Computed values

According to LAK on r2SCAN geometries, an O atom (bonded to 1 Ga and 3 Zn; 2.71 Å from the defect) at an O vacancy holding two H (charge +2; as one H on metal and a hydroxyl; the missing O was bonded to 1 In, 1 Ga and 2 Zn; nearest metals Zn at 1.8 Å, Zn at 2.0 Å, Ga at 2.2 Å, In at 2.9 Å and Zn at 3.3 Å) in a-InGaZnO (In:Ga:Zn = 2:1:2) (remark: such values missed their lab check; a learned potential made the glass) has a nuclear quadrupole coupling constant C_Q of ¹⁷O of -3.56 MHz.

According to DD-RSH-CAM, Mo on Y's site in rhombohedral YOF (space group R-3m) (remark: less sure for a partly filled d or f shell; a charge may not be stable; an unsure finite-size correction; the carriers may be the host's own; the host's gap may be too wide) has a transition level (4-/5-) above E_v of 8.39 eV and a transition level (4-/5-) below E_c of 0.14 eV.

According to HSE06, interstitial H (H_i) in c-In2O3 (in the lowest-energy configuration along its migration path) (remark: not checked against measurements) has an algebraically smallest eigenvalue of P_ij, the elastic dipole tensor, in the +1 charge state with E_F at the valence-band edge (positive if the crystal expands) of 2.8 eV, a middle of the three eigenvalues of the elastic dipole P, charge state q = +1, Fermi level pinned at the VBM, P > 0 for expansion of 3.4 eV and a highest elastic dipole principal value for the defect with charge +1, Fermi level at the top of the valence band (expansion positive) of 5.3 eV.

According to scalar-relativistic CCSD(T), an isolated Zr⁰–Au⁰ atom pair (lowest-energy state found, with respect to the isolated atoms) (remark: not checked against measurements) has a two-body interaction energy at 2.2 Å separation of -1.451 eV.

According to r2SCAN, an O atom (bonded to 1 Ga and 3 Zn; 2.95 Å from the defect) at an O vacancy holding one H (charge +1; as H on metal; the missing O was bonded to 4 Zn; nearest metals Zn at 2.0 Å, Zn at 2.0 Å, Zn at 2.0 Å, Zn at 3.0 Å and Zn at 3.4 Å) in a-InGaZnO (In:Ga:Zn = 1:1:4) (remark: not checked against measurements; a learned potential made the glass; without the cell's charged background, about 0.2 eV higher per unit of positive charge; with the core hole its sign may differ) has an initial-state chemical shift of the O 1s binding energy from its mean in the defect-free film of 0.42 eV and an initial-state oxygen 1s core-electron binding energy minus that of the same atom without the defect of -0.30 eV.

At the PBE0-D3(BJ)//ωB97X-D3(BJ) level, the gas-phase reaction HfCl4 + Si(OSiH3)3 → HfCl3 + SiCl(OSiH3)3 (second reactant: a molecular model of an E′ centre, which is a threefold Si with an unpaired electron; surface modeled: silica) (remark: not checked against measurements; the saddle lies below the separated products; another of the model's groups binds in the highest saddle, which may lie too low; strong spin-orbit coupling is left out) shows a ΔH‡ (298 K, doublet path, vs. separated reactants) of -30.1 kJ mol⁻¹.

According to r2SCAN-D4//ωB97X-D3(BJ), dissociative electron attachment to gas-phase RuF(CO)2 producing RuF(CO)⁻ and CO (remark: not checked against measurements) has a thermochemical threshold E_th(0 K) of 0.30 eV.

According to PBEsol, cubic W (space group Im-3m, cubic) (tensile axis ∥ [210], all other σ_ij = 0) has a true tensile stress at 1% strain of 4.04 GPa, a true tensile stress at 2.5% strain of 9.80 GPa, a true tensile stress at 5% strain of 18.1 GPa, a true tensile stress at 7.5% strain of 25.0 GPa, a true tensile stress at 10% strain of 29.2 GPa and a true tensile stress at 11.2% strain of 30.1 GPa.

At the RPBE on rescaled rev-vdW-DF2 geometries level, Hf in place of one Si atom 3.1 Å below the Ni-terminated δ-Ni2Si(100) surface (axes b < a < c) (remark: the same calculation in rev-vdW-DF2 missed its lab check on pure metals; metastable, as a structure with a displaced host atom lies lower; reference state: metastable, as a structure with a displaced host atom lies lower) shows a segregation energy relative to the equivalent site 3.5 Å below the surface (negative if this site is favored) of -0.09 eV.

At the transition-state theory on rev-vdW-DF2//r2SCAN+rVV10 level, the reaction [CH3S]* + Hf(NMe2)4 → NMe2* + [CH3S]Hf(NMe2)3 (Hf(NMe2)4 = tetrakis(dimethylamido)hafnium) at a full inhibitor layer of methanethiol (bound by MeSH → CH3S* + ½ H2; 6.1 per nm²), less one molecule per cell, on bare (111) face of copper (in-plane cell area 1.48 nm², pressure of the gas 10 Pa) (remark: not checked against measurements; with estimated vibrations) shows a log10 of the site-normalized net reaction rate in s⁻¹ at 150 °C, with competing channels neglected of -10.4, a log10 of the site-normalized net reaction rate in s⁻¹ at 250 °C, with competing channels neglected of -9.4 and a log10 of the site-normalized net reaction rate in s⁻¹ at 350 °C, with competing channels neglected of -8.7.

At the HSE06 level, interstitial H in amorphous In-Ga oxide (In:Ga = 1:1) (180-atom sample no. 5, Fermi level at the conduction band minimum, against ½H2) (remark: a learned potential made the glass; not checked against measurements) shows a minimum formation energy among the sites for charge +1 of -1.12 eV and a minimum formation energy across sites in the -1 charge state, excluding non-hydride configurations at -1 of 0.85 eV.

At the transition-state theory with Eckart tunneling on PW6B95-D3(BJ)//ωB97X-D3(BJ) level, the gas-phase ligand exchange NiCp2 + AlH3 → NiHCp + AlH2Cp (remark: not checked against measurements; in ωB97M-V at 300 °C it's limited by the products' separation, so only an upper bound; overstated, as the saddle lies below the reactants) shows a log10 of the bimolecular rate constant in cm³/(molecule·s) at 100 °C (high-pressure limit) of -17.9, a log10 of the bimolecular rate constant in cm³/(molecule·s) at 200 °C (high-pressure limit) of -15.5, a log10 of the bimolecular rate constant in cm³/(molecule·s) at 300 °C (high-pressure limit) of -13.9 and a log10 of the bimolecular rate constant in cm³/(molecule·s) at 400 °C (high-pressure limit) of -13.0.

At the LAK on r2SCAN geometries level, an O atom (bonded to 2 In, 1 Ga and 1 Zn; 3.79 Å from the defect) at an O vacancy (charge +2; the missing O was bonded to 1 In, 1 Ga and 2 Zn; nearest metals Ga at 2.0 Å, Zn at 2.1 Å, Zn at 2.2 Å, In at 2.4 Å and Ga at 3.5 Å) in amorphous InGaZnO4 (a-InGaZnO4) (remark: such values missed their lab check; a learned potential made the glass) shows a nuclear quadrupole coupling constant C_Q of ¹⁷O of -2.68 MHz.

According to RPBE//r2SCAN+rVV10, the etch step (*O)SiF3 + HF(g) + HF(g) → *OH + HF(g) + SiF4(g) (HF breaking the last Si-O back bond, with a second HF as the proton's relay; once the site has reacted with 1 HF) on OH-terminated a-SiO2, 4.1 OH/nm² (Si site, starting bonds (Å): F 1.56, F 1.57, F 1.57, O 1.59, cell 1.45 nm²) (remark: not checked against measurements; one patch of a glass that a learned potential made; one site of one small amorphous model; the surface is metastable, as it has a lower form) has a total co-adsorption energy of the two molecules in the initial state, negative for binding of -0.79 eV, a net reaction energy including product desorption, relative to the separated reactants of -0.55 eV, a ΔE_rxn (separated reactants → adsorbed products, before desorption) of -0.53 eV and an energy change on desorption of both gaseous products of -0.02 eV.

At the B3LYP-D4/C-PCM with no outer waters level, [Ru(H2PO4)(H2O)5]²⁺(aq) (octahedral, doublet, ligand bound by 1 phosphoryl O, protonated at phosphoryl O ×2; ligand, in any protonation state: phosphate) shows an oxygen–hydrogen bond length for the most positive hydrogen of 0.974 Å, a zero-point energy correction of 442.1 kJ mol⁻¹ and a CN_Ru of 6.

According to scalar-relativistic MP2, an isolated Mg⁰–Ir⁰ atom pair (lowest-energy state found, with respect to the isolated atoms) (remark: not checked against measurements) has a two-body interaction energy at 0.8 Å separation of 272.5 eV.